Calculated properties

According to r2SCAN ΔSCF on r2SCAN+rVV10 geometries, a Cr atom (in C5CrO5; bonded to 5 C and O, and to 2 Al of the surface) of reacted Cr(CO)6 (split into C5CrO5 (on Al and Ru) and CO (on Al and Ru)) on clean (110)-oriented RuAl surface (surface concentration Γ = 1.00 nm⁻²) (remark: not checked against measurements; other products may be lower; less sure for a transition metal in a compound) has a core-level Cr 2p3/2 binding-energy shift (relative to Cr bonded to 6 C in gaseous Cr(CO)6, after adding the adsorbate-free surface's work function) of -3.13 eV, an initial-state part of the Cr 2p3/2 shift (relative to Cr bonded to 6 C in gaseous Cr(CO)6, after adding the adsorbate-free surface's work function) of -0.29 eV and a final-state (screening) part of the Cr 2p3/2 shift (relative to Cr bonded to 6 C in gaseous Cr(CO)6, after adding the adsorbate-free surface's work function) of -2.84 eV. At the r2SCAN ΔSCF on r2SCAN+rVV10 geometries level, a Cr atom (bonded to 2 O and 2 Cl) of gaseous dichlorodioxochromium (CrO2Cl2) (free molecule) (remark: functionals disagree widely; less sure for a transition metal in a compound) shows a core-level Cr 2p3/2 binding-energy shift (relative to Cr bonded to 6 C in gaseous Cr(CO)6) of 5.07 eV, an initial-state part of the Cr 2p3/2 shift (relative to Cr bonded to 6 C in gaseous Cr(CO)6) of 4.26 eV and a final-state (screening) part of the Cr 2p3/2 shift (relative to Cr bonded to 6 C in gaseous Cr(CO)6) of 0.81 eV. According to RPBE ΔSCF on r2SCAN+rVV10 geometries, a Cr atom (in C5CrO5; bonded to 5 C, and to Si and Ni of the surface) of reacted Cr(CO)6 (split into C5CrO5 (on Ni and Si) and CO (on Ni)) on clean NiSi(010) surface (indexed in Pnma with b as the shortest axis) (surface concentration Γ = 0.89 nm⁻²) (remark: not checked against measurements; the thin slab distorts; the surface is metastable, as it has a lower form; other products may be lower; less sure for a transition metal in a compound) has a core-level Cr 2p3/2 binding-energy shift (relative to Cr bonded to 6 C in gaseous Cr(CO)6, after adding the adsorbate-free surface's work function) of -2.43 eV.